* MoNi2Ru2 in I4mm, No. 107, +1.5% shear strain between [001] and [110]: PET-OMat-S (machine-learned potential) strain energy per atom 1.468 meV per atom, shear stress 2.383 GPa